At the GGA-PBE level, a neutral vacant oxygen site in GeSiN2O (space group P2_1, monoclinic) (30-atom cell, from the pure elements) (remark: doubtful: it includes the strain energy of another functional's geometry) shows a defect formation energy of 3.84 eV.
According to GGA-PBEsol, a neutral germanium self-interstitial in Si5C3Ge2 (space group Cm, monoclinic) (30-atom cell, from the pure elements) (remark: doubtful: it includes the strain energy of another functional's geometry) has a defect formation energy of 4.38 eV.
At the PET-OMAD-S (machine-learned potential) level, a neutral vacant titanium site in Ti2Ag intermetallic (space group I4/mmm, tetragonal) (27-atom cell, Ag-rich) shows a defect formation energy of 2.31 eV.
At the TPSS level, a neutral Ge-on-Si antisite (site 4 of 4) in GeSi2 (space group P-1) (24-atom cell, Ge-rich) (remark: doubtful: it includes the strain energy of another functional's geometry) shows a defect formation energy of 0.07 eV.
At the PBE+D3(BJ) level, a neutral vacant sulfur site in W2SSe3 (space group P3m1, trigonal) (24-atom cell, from the pure elements) shows a defect formation energy of 3.79 eV.
At the PET-OMAD-S (machine-learned potential) level, a neutral Se-on-Te antisite (site 2 of 2) in Pb4SeTe3 (space group R-3m) (32-atom cell, from the pure elements) shows a defect formation energy of -0.26 eV.
At the PBE+D3(BJ) level, a neutral lead-on-silicon antisite in PbSiC2 (space group R3m, rhombohedral) (under -1% of biaxial strain in the (0001) plane (on the ordered crystal's own axes), 28-atom cell, from the pure elements) (remark: doubtful: it includes the strain energy of another functional's geometry) shows a defect formation energy of 2.65 eV.
According to PET-MAD-S 1.6 (machine-learned potential), a neutral interstitial boron atom in InAl4 intermetallic (space group I4/mmm, tetragonal) (25-atom cell, In-rich) has a defect formation energy of 1.07 eV.
According to PBE+D3(BJ), a neutral In interstitial in GaIn3N4 (space group P-43m) (32-atom cell, from the pure elements) (remark: doubtful: it includes the strain energy of another functional's geometry) has a defect formation energy of 5.26 eV.
According to GGA-PBEsol, a neutral vacant lithium site in full-Heusler LiPd2Ge (32-atom cell, from the pure elements) has a defect formation energy of 1.31 eV.
At the AM05 level, a neutral aluminum-on-antimony antisite in aluminum antimonide (space group P3m1, trigonal) (under +1% of biaxial strain in the (0001) plane, 36-atom cell, Al-rich) (remark: doubtful: it includes the strain energy of another functional's geometry) shows a defect formation energy of 2.44 eV.
According to GGA-PBEsol, a neutral interstitial nitrogen atom in rutile ruthenium(IV) oxide (under +1% of biaxial strain in the (001) plane, 24-atom cell, Ru-rich) has a defect formation energy of 3.49 eV.